First-principles data

| formula | symmetry | case | theory | remark | result |
|---|---|---|---|---|---|
| 4H-SiC | P63mc | S on C's site next to interstitial N, in its lowest form at each charge | r²SCAN | not checked against measurements | charge-state -1 relaxation volume, Fermi level pinned to the valence band edge 21.2 Å3; trace of the relaxation volume tensor for q = -1, E_F at the CBM 20.8 Å3; change in formation energy per unit tensile biaxial strain in the (001) plane for charge state -1 with the Fermi level at the valence band maximum -476 meV/%; lowest slope of formation energy vs. tensile strain among defect orientations, uniaxial stress along [100], charge -1, Fermi level at the valence band maximum -199 meV/%; maximum strain derivative of the defect formation energy over orientations, uniaxial tension along [100], charge state -1, Fermi level at the VBM -174 meV/% |
| baddeleyite-type HfO2 | - | Y incorporated on the Hf sublattice neighboring the Cu interstitial, ground-state structure at each charge state q | HSE | not checked against measurements | relaxation volume of the defect with charge 0 11.2 Å3; dE_f/dε for biaxial strain in the (001) plane, tension positive, q = 0 -251 meV/%; formation energy change per unit tensile strain under [100] uniaxial stress, defect charge 0 -79 meV/% |
| CaF2 | Fm-3m | Sc on Ca's site next to a vacancy of Ca, in the lowest form on its migration path | GGA-PBEsol | not checked against measurements | charge-state -1 relaxation volume, Fermi level pinned to the valence band edge 1.9 Å3; trace of the relaxation volume tensor for q = -1, E_F at the CBM -8.9 Å3 |
| NbSi2 | No. 180 | C interstitial neighboring a vacancy on the Si sublattice | r²SCAN | - | point-defect relaxation volume from a 243-site supercell calculation -0.8 Å3; shortest defect–Si distance 1.91 Å; separation between the C defect and the vacancy center 1.77 Å; Bader charge of the C defect atom -2.48 e |
| Si | - | Pt at a substitutional site neighboring the F interstitial, ground-state structure at each charge state q | HSE | - | charge-state +1 relaxation volume, Fermi level pinned to the valence band edge 7.1 Å3; trace of the relaxation volume tensor for q = +1, E_F at the CBM 4.3 Å3; change in formation energy per unit tensile biaxial strain in the (001) plane for charge state +1 with the Fermi level at the valence band maximum -55 meV/%; lowest slope of formation energy vs. tensile strain among defect orientations, uniaxial stress along [110], charge +1, Fermi level at the valence band maximum -84 meV/%; maximum strain derivative of the defect formation energy over orientations, uniaxial tension along [110], charge state +1, Fermi level at the VBM 33 meV/% |
| Mo2C | No. 60 | O bound to the Mo vacancy, 5 Mo and 2 C around the oxygen atom | r²SCAN | rough, from a coarse k-mesh | defect relaxation volume 1.0 Å3 |
| RhSi | No. 62 | I hopping between interstitial positions, kick-out geometry at rest (I replaces Si, which is ejected), at the highest saddle point of 3D diffusion, nearest neighbours 3 Rh + 3 Si, Rh and Si host atoms relaxed off their sites | r²SCAN | rough, from a coarse k-mesh | defect relaxation volume 34.8 Å3 |
| TiSi2 | No. 63 | B hopping between interstitial positions, on the way B takes a site of Si and pushes that atom out, at the highest saddle for diffusion along [001], B next to 2 Ti and 4 Si | r²SCAN | rough, from a coarse k-mesh | defect relaxation volume 11.2 Å3 |
| sapphire (Al2O3) | - | Hf incorporated on the Al sublattice neighboring La incorporated on the Al sublattice, ground-state structure at each charge state q | HSE | not checked against measurements | relaxation volume of the defect with charge 0 30.2 Å3 |
| ZrN | No. 225 | He bound to the Zr vacancy, helium with 6 N in its first coordination shell | r²SCAN | rough, from a coarse k-mesh | defect relaxation volume -1.7 Å3 |
| wurtzite GaN | P63mc | F on N's site next to Mn on Ga's site, in its lowest form at each charge | r²SCAN | not checked against measurements | charge-state -1 relaxation volume, Fermi level pinned to the valence band edge 8.2 Å3; trace of the relaxation volume tensor for q = -1, E_F at the CBM 2.5 Å3; change in formation energy per unit tensile biaxial strain in the (001) plane for charge state -1 with the Fermi level at the valence band maximum -30 meV/%; lowest slope of formation energy vs. tensile strain among defect orientations, uniaxial stress along [100], charge -1, Fermi level at the valence band maximum -26 meV/%; maximum strain derivative of the defect formation energy over orientations, uniaxial tension along [100], charge state -1, Fermi level at the VBM 15 meV/% |
| ordered Hf0.5Zr0.5O2 | No. 7 | N incorporated on the O sublattice neighboring Y incorporated on the Zr sublattice, atomically ordered alloy, global-minimum geometry for each charge state q | r²SCAN | not checked against measurements | charge-state +1 relaxation volume, Fermi level pinned to the valence band edge 11.3 Å3; trace of the relaxation volume tensor for q = +1, E_F at the CBM 13.4 Å3 |
| Nb | Im-3m | Ru on Nb's site next to a vacancy of Nb, in the lowest form on its migration path | RPBE | the same calculation in PBEsol missed its lab check | defect relaxation volume -13.3 Å3 |
| Ta2N | No. 162 | He interstitial, alternative low-energy configuration, He coordinated to 4 Ta and 1 N, 1.72 Å from the closest Ta site of the defect-free lattice | r²SCAN | rough, from a coarse k-mesh | defect relaxation volume 4.6 Å3 |
| cubic BN | - | Cr interstitial, most stable configuration on the diffusion path | HSE | not checked against measurements | charge-state +2 relaxation volume, Fermi level pinned to the valence band edge 16.7 Å3; trace of the relaxation volume tensor for q = +2, E_F at the CBM 17.7 Å3 |
| AlAs | - | O incorporated on the As sublattice neighboring a vacancy on the Al sublattice, ground-state structure at each charge state q | r²SCAN | not checked against measurements | charge-state -2 relaxation volume, Fermi level pinned to the valence band edge -33.3 Å3; trace of the relaxation volume tensor for q = -2, E_F at the CBM -27.0 Å3; change in formation energy per unit tensile biaxial strain in the (001) plane for charge state -2 with the Fermi level at the valence band maximum 165 meV/%; lowest slope of formation energy vs. tensile strain among defect orientations, uniaxial stress along [110], charge -2, Fermi level at the valence band maximum 52 meV/%; maximum strain derivative of the defect formation energy over orientations, uniaxial tension along [110], charge state -2, Fermi level at the VBM 111 meV/% |
| beta-Ga2O3 | C2/m | Mg on Ga's site next to interstitial Ga, in its lowest form at each charge | r²SCAN | not checked against measurements | relaxation volume of the defect with charge 0 23.8 Å3; dE_f/dε for biaxial strain in the (001) plane, tension positive, q = 0 -143 meV/%; formation energy change per unit tensile strain under [100] uniaxial stress, defect charge 0 -98 meV/% |
| monoclinic ZrO2 | No. 14 | Nb incorporated on the Zr sublattice neighboring Y incorporated on the Zr sublattice, ground-state structure at each charge state q | DD-r²SCAN | not checked against measurements | charge-state -1 relaxation volume, Fermi level pinned to the valence band edge 5.1 Å3; trace of the relaxation volume tensor for q = -1, E_F at the CBM 4.8 Å3 |
| hexagonal La2O3 | - | Hf incorporated on the La sublattice neighboring a native O interstitial, ground-state structure at each charge state q | HSE | not checked against measurements | charge-state +2 relaxation volume, Fermi level pinned to the valence band edge 7.2 Å3; trace of the relaxation volume tensor for q = +2, E_F at the CBM 8.9 Å3 |
| MgO | Fm-3m | Sc on Mg's site next to Sc on Mg's site, in its lowest form at each charge | HSE | the pair may not be bound; not checked against measurements | charge-state +2 relaxation volume, Fermi level pinned to the valence band edge 10.5 Å3; trace of the relaxation volume tensor for q = +2, E_F at the CBM 31.2 Å3; minimum dE_f/dε over defect orientations for biaxial tensile strain in the (001) plane, q = +2, E_F at the VBM -151 meV/%; max. slope of formation energy vs. (001) biaxial tensile strain across orientational variants of the defect, q = +2, E_F = VBM -148 meV/%; lowest slope of formation energy vs. tensile strain among defect orientations, uniaxial stress along [110], charge +2, Fermi level at the valence band maximum -75 meV/%; maximum strain derivative of the defect formation energy over orientations, uniaxial tension along [110], charge state +2, Fermi level at the VBM -69 meV/% |
| InP | - | Pt interstitial, most stable configuration on the diffusion path | r²SCAN | this method missed its lab check | relaxation volume of the defect with charge 0 14.5 Å3 |
| C | No. 227 | S-vacancy complex, ground-state structure at each charge state q | HSE | - | charge-state -2 relaxation volume, Fermi level pinned to the valence band edge 4.3 Å3; trace of the relaxation volume tensor for q = -2, E_F at the CBM 2.6 Å3; change in formation energy per unit tensile biaxial strain in the (001) plane for charge state -2 with the Fermi level at the valence band maximum -225 meV/%; lowest slope of formation energy vs. tensile strain among defect orientations, uniaxial stress along [110], charge -2, Fermi level at the valence band maximum -196 meV/%; maximum strain derivative of the defect formation energy over orientations, uniaxial tension along [110], charge state -2, Fermi level at the VBM -27 meV/% |
| ZnO | - | Na incorporated on the Zn sublattice neighboring Na incorporated on the Zn sublattice, ground-state structure at each charge state q | DD-r²SCAN | the pair may not be bound; not checked against measurements | charge-state -2 relaxation volume, Fermi level pinned to the valence band edge 9.6 Å3; trace of the relaxation volume tensor for q = -2, E_F at the CBM 4.7 Å3; change in formation energy per unit tensile biaxial strain in the (001) plane for charge state -2 with the Fermi level at the valence band maximum -119 meV/%; lowest slope of formation energy vs. tensile strain among defect orientations, uniaxial stress along [100], charge -2, Fermi level at the valence band maximum -34 meV/%; maximum strain derivative of the defect formation energy over orientations, uniaxial tension along [100], charge state -2, Fermi level at the VBM -32 meV/% |
| GaSb | - | gallium–antimony divacancy, ground-state structure at each charge state q | r²SCAN | not checked against measurements | relaxation volume of the defect with charge 0 -0.5 Å3; dE_f/dε for biaxial strain in the (001) plane, tension positive, q = 0 2 meV/%; strain derivative of the defect formation energy for uniaxial stress along [110] (tensile strain positive), charge state 0, minimum over defect orientations -12 meV/%; strain sensitivity of the defect formation energy under [110] uniaxial tensile stress, signed maximum over orientations (q = 0) 14 meV/% |